Computed values

| formula | symmetry | system | method | remark | initial-state Sc 2p binding-energy shift from the perfect crystal (one atom 2.1 Å from the defect's centre) [eV] | initial-state Sc 2p binding-energy shift from the perfect crystal (one atom 2.2 Å from the defect's centre, the lower in value of 2 sorts there) [eV] | initial-state Sc 2p binding-energy shift from the perfect crystal (one atom 2.2 Å from the defect's centre, the higher in value of 2 sorts there) [eV] | initial-state Sc 2p binding-energy shift from the perfect crystal (one atom 2.7 Å from the defect's centre) [eV] | initial-state Sc 2p binding-energy shift from the perfect crystal (mean over 2 atoms 3.3 Å from the defect's centre) [eV] | initial-state Sc 2p binding-energy shift from the perfect crystal (one atom 3.4 Å from the defect's centre) [eV] |
|---|---|---|---|---|---|---|---|---|---|---|
| cubic Sc2O3 | Ia-3 | N on O's site next to interstitial H, charge 0 | r²SCAN | such values missed their lab check, which had only other elements | -0.23 | -0.22 | -0.15 | 0.14 | 0.01 | 0.03 |